According to DD-r2SCAN, interstitial N in monoclinic HfO2 [P21/c] (net spin 0 μB at charge +3 and 1 μB at charge +2) (remark: the host also self-traps holes; such barriers missed their lab check, and real ones can be far lower) has a classical activation energy for hole capture at charge +2, from the CC diagram of 0.00 eV and a Marcus activation energy for hole capture by the defect in charge state +2 of 0.01 eV.
At the ωB97M(2)//PBE0-D3(BJ) level, the gas-phase reaction AlMe2F → AlMeF + Me (remark: not checked against measurements) shows a bond dissociation enthalpy at 298 K of 352.5 kJ mol⁻¹.
At the r²SCAN level, oxygen vacancy near the Al2O3/GaN(0001) interface (3.8 Å into amorphous Al2O3 from interface 2 (N face, (000-1), of GaN), site bonded to 4 Al) (remark: one site in one model; shallow levels aren't counted; a lower structure may be missing) shows a stable charge state across the GaN band gap of 2 e.
At the scalar-relativistic PBE0 level, the Cd + Hf system (two neutral atoms in free space) (most stable electronic state found, E = 0 for the dissociated atoms) (remark: not checked against measurements) shows an interaction energy at a separation of 0.4 Å of 7745.6 eV, an interaction energy at a separation of 0.45 Å of 5345.9 eV, an interaction energy at a separation of 0.5 Å of 3768.8 eV, an interaction energy at a separation of 0.6 Å of 2025.2 eV, an interaction energy at a separation of 0.7 Å of 1156.7 eV and an interaction energy at a separation of 0.8 Å of 676.0 eV.
According to r2SCAN+rVV10, the reaction Al* + Ga(CH3)3(g) → [1 Ga in Al's place]* + Al(CH3)3(g) at a top Al atom (originally bonded to 3 O) on bare a-Al2O3 slab (1.11 nm² slab cell) (remark: not checked against measurements; one patch of a glass that a learned potential made) has a ΔE_conv of 2.12 eV.
At the r2SCAN-D4//ωB97X-D3(BJ) level, the DEA reaction of an isolated Bi(SiH3) molecule yielding Bi⁻ and neutral SiH3 (remark: not checked against measurements) shows a 0 K thermochemical threshold energy of 0.82 eV.
At the LAK on r2SCAN geometries level, a Zn atom (bonded to 4 O; 3.07 Å from the defect) at interstitial H (charge -1; as a hydroxyl; nearest metals Zn at 2.5 Å, Ga at 2.8 Å, In at 2.8 Å, In at 3.0 Å and In at 3.0 Å) in amorphous mixed oxide of indium, gallium and zinc in the atomic proportions 2:1:1 (remark: such values missed their lab check; a learned potential made the glass; it may ionize in a larger cell; metals trap two of the electrons, and in HSE06 such forms are almost never as stable as charge +1) shows an electric quadrupole interaction constant C_Q(⁶⁷Zn) of 25.9 MHz.
According to LAK on r2SCAN geometries, InGaZnO4 (space group R3m) doped with 3.1×10²¹ cm⁻³ Sn on 25% of the Ga sites (gallium and zinc occupying different crystal layers, neutral dopant superlattice, r2SCAN cell parameters of the undoped host, SOC excluded) (remark: not checked against measurements) has an E_F relative to the CB edge (undoped host, rigid bands, equal number of added electrons) of 1.952 eV and an electronic density of states at E_F from the undoped band structure, rigidly filled with the same number of conduction electrons of 3.4e+21 per eV per cm³.
According to PBEsol on r2SCAN+rVV10 geometries, a free-standing (010) film of 6 cation layers cut from antipolar orthorhombic (Pbca) Hf0.5Zr0.5O2 (indexed on a 10.0 × 5.2 × 5.1 Å cell, Hf and Zr in alternate planes, at +3% biaxial strain, bare) (remark: not checked against measurements; it may have no barrier to the lower form; only metastable) has a specific surface energy (mean of both faces, relative to the equally strained crystal) of 1.39 J m-2, an energy above the unstrained bulk P21/c phase of 509.5 meV per cation and an absolute electrostatic potential energy difference between the vacuum regions on either side of the slab of 0.38 eV.
According to r2SCAN+rVV10//rev-vdW-DF2, the reaction IrCl3* + SiCl3* → IrCl2* + SiCl4* on Si-terminated IrSi(011) (axes b < a < c) (remark: this method puts whole depositions too far uphill; a bond is so stretched that an adsorbate may be little more than its pieces) has an energy change of the surface reaction, each species adsorbed on its own of 0.86 eV.
At the harmonic transition-state theory on RPBE//rev-vdW-DF2 level, the elementary step N2H4* → NH2NH* + H* on NH-covered Mo(110) with 7.1 preadsorbed NH per nm² (slab cell with a surface area of 1.12 nm²) (remark: the layer rearranges into a lower form than its reference; the layer has a lower arrangement that the search missed; the layer rearranges into a higher form than its reference, and a lower one may exist; the search may have missed a lower arrangement of the layer) shows a log₁₀(k_−1/s⁻¹), reverse step, per site with θ = 1 for each reacting adsorbate, T = 300 °C of -2.1.
According to PBE0-D3(BJ)//ωB97X-D3(BJ), gaseous AsMe2(SMe) (name: (methanethiolato)dimethylarsine) (remark: not checked against measurements) has a VIE of 8.27 eV and an adiabatic ionization energy (AIE) of 7.77 eV.
According to PBEsol on r2SCAN geometries, vacancy-assisted iridium migration in scandium trialuminide [Pm-3m] (substitutional on the Al site, paired with an Al vacancy, chemical potentials limited by the elemental phases or spontaneous vacancy formation, competing compounds neglected) (remark: the same calculation in r2SCAN missed its lab check; diffusion in real samples may be far faster) has an activation energy of diffusion with equilibrium vacancies, Al-rich of 3.57 eV and an activation energy of diffusion with equilibrium vacancies, Sc-rich of 2.94 eV.
At the rev-vdW-DF2 level, an ordered monolayer of the carboxylic acid C3H6O2 (R-COOH → RCOO* + ½ H2, R = ethyl) on Co(0001) (clean surface) (surface density 5.44 molecules per nm², 2 in each cell) (remark: this kind of calculation missed its lab check; such changes were mostly too negative) shows a work function shift relative to the uncoated surface of -1.63 eV.
According to r²SCAN, an O atom (bonded to 4 Zn; 3.98 Å from the defect) at an O vacancy holding two H (charge +2; as one H on metal and a hydroxyl; the missing O was bonded to 2 In and 2 Zn; nearest metals In at 2.0 Å, Zn at 2.5 Å, In at 2.8 Å, Zn at 3.1 Å and Zn at 3.5 Å) in amorphous In-Ga-Zn oxide (In:Ga:Zn = 1:1:2) (remark: not checked against measurements; a learned potential made the glass; without the cell's charged background, about 0.2 eV higher per unit of positive charge; with the core hole its sign may differ) has an initial-state ΔBE(O 1s) vs. the O mean in the defect-free film of -0.04 eV and an initial-state oxygen 1s core-electron binding energy minus that of the same atom without the defect of 0.07 eV.
According to r²SCAN, an O vacancy near the interface of HfO2 on GaN(0001) (2.5 Å into the amorphous HfO2 from interface 1, the Ga face, (0001), of GaN against HfO2, at a site bonded to 3 Hf) (remark: one site in one model; the defect moves or rebonds away from this site; a lower structure may be missing; the same calculation in HSE06 missed its lab check) has an effective U for charge state +1 of -0.95 eV.
At the HSE06 ΔSCF level, an O atom (bonded to 1 Si at 1.68 Å and 2 Al at 1.84 to 2.10 Å; 1.8 Å from the defect's centre; 1.2 Å into the amorphous Al2O3 from the interface) at an O vacancy (charge 0; 0.2 Å into the amorphous Al2O3 from the interface) in a stack of Al2O3 film on the Si(001) substrate (remark: atoms' shifts narrowly missed their lab check; one small model of the interface; includes a wider rearrangement of the stack) shows an O 1s chemical shift from the average binding energy in the bulk-like region of the amorphous Al2O3 in the absence of the defect of -0.18 eV.
At the transition-state theory on rev-vdW-DF2//r2SCAN+rVV10 (no better than guessing on published processes) level, the initial uptake of bis(ethylbenzene)molybdenum after the inhibitor butanal (100 Pa; a layer with a one-molecule gap in each cell wherever it stays) on TiN(100) (bare) versus OH-terminated a-Al2O3 at 7.2 per nm² (precursor gas at 10 Pa) (remark: this method missed its lab check on sticking probabilities; first steps on ideal surfaces, not a film's selectivity; one patch of a glass that a learned potential made; the slab has a lower form; this approach missed its lab check on selectivity; uptake on Al2O3 is rough; uptake on TiN(100) is rough) shows a log10 of the uptake rate on TiN(100) over that on Al2O3 at 150 °C of -6.6.
According to r2SCAN (VASP), Sn substituting for Ga at the (110) antiphase boundary in gallium antimonide [F-43m] (+1 charge state, referenced to the corresponding site in the bulk) (remark: not checked against measurements) has an E_seg (1.0 Å from the fault midplane, coordinated by 1 Ga + 3 Sb) of -0.184 eV, a site energy at 3.3 Å from the fault center with 4 Sb neighbors of 0.015 eV and a site energy at 5.4 Å from the fault center with 4 Sb neighbors of -0.004 eV.
At the r2SCAN on r2SCAN+rVV10 geometries level, the reaction Si-CH3 + HCl → Si-Cl + CH4 of one molecule with one Si-CH3 bond in porous methylated silica glass (SiCOH) containing two CH3 groups per three Si (modeled by Si27C18O45H54) (minimum from a search over such bonds) (remark: barely checked against measurements; the glass is a bond-switching model; probably about 0.2 eV too low, to judge by coupled cluster on molecules) shows an energy of the activated complex relative to the free gas and the bare glass of 1.60 eV.
At the HSE level, a strontium vacancy defect (VSr) in tetragonal strontium titanate (charge -1, spin 1/2, about C1 symmetry, nucleus: O with 2 Ti at 1.88 to 2.07 Å and 2 Sr at 2.65 to 2.71 Å, 2.74 Å from the atom with the most spin, mean of 2 alike) (remark: this charge is never the stable one; some of the distortion may be the host's own; the sign means little, as η is near 1) shows a C_Q(¹⁷O) of -1.14 MHz and an EFG asymmetry parameter η of 0.91.
According to HSE, copper at an interstitial site (Cu_{i}) in hexagonal molybdenum disilicide (remark: a lower state may be missing; a further charge may be stable; this method missed its lab check) has an upper limit of the stable charge-state range of 1 e and a lowest stable charge state of 0.00 e.
At the r²SCAN level, Pca2₁ HfO2 with 6.25% Sr on cation sites, compensated by vacancies on 3.12% of O sites (ε_biax = -2%, (001) film, one Hf30Sr2O62 SQS, monodomain, axes: 1 long, 3 along P (P = 0 in fluorite)) (remark: not checked against measurements) shows an effective thin-film piezoelectric coefficient d33,f (substrate-clamped, along the surface normal) of -1.96 pm/V.
At the rev-vdW-DF2 level, adsorbed TiHBr3 + adsorbed H → adsorbed TiBr3 + adsorbed H2 on Al-terminated Al3Ti(110) (remark: the saddle is only one stage's, and another may be higher; DFT didn't follow the whole path) shows a d_TS(Ti-H), breaking bond of 1.81 Å, a d(H–H) at the saddle point for the bond being formed of 1.24 Å, a ν_imag of the transition state (magnitude, slab frozen) of 648 cm⁻¹, a Bader charge on the adsorbate in the transition state (net) of -1.56 e and a zero-point energy contribution to the forward activation barrier of -0.05 eV.